Calculated properties

Formula, Space group, System, Functional, Remark, Result
(001) surface of CuCl₂, -, "reaction Cu(tfac)* + Cl* → Cu vacancy + CuCl(tfac)(g) (tfac = trifluoroacetylacetonate) at a top Cu atom (originally bonded to 4 Cl), 1.67 nm² cell", RPBE//r²SCAN+rVV10, not checked against measurements; a lower magnetic state may exist; its electronic state is in doubt, energy change on desorption of the etch product -0.05 eV
antipolar o-Hf₀.₇₅Zr₀.₂₅O₂ (Pbca) with Ti substituted at 3.12% of the cation sites, -, "stress-free, one quasi-random Hf23Zr8TiO64 cell", r²SCAN+rVV10, -, mean Bader net atomic charge on titanium 2.36 e; mean Bader net atomic charge on hafnium 2.73 e; mean Bader net atomic charge on zirconium 2.69 e; mean Bader net atomic charge on oxygen -1.35 e
NbSi₂, P6₂22, "vacancy-assisted gallium migration, on Si's site, paired with a vacancy of Si", RPBE on r²SCAN geometries, not checked against measurements, "Eb(solute–vacancy), with Eb > 0 for attraction 0.05 eV"
vacuum-separated Hf₀.₅Zr₀.₅O₂ (101) slab containing 8 cation planes and constructed from the non-centrosymmetric orthorhombic structure (space group Pca2_1), -, "polar axis c, Hf and Zr in alternate planes, with 1 × (O added as a peroxide) on each face per 37 Å² cell", r²SCAN+rVV10, not checked against measurements; it may have no barrier to the lower form; only metastable, interlayer spacing between cation layers 7 and 8 (numbered from the positively polarized surface) 1.612 Å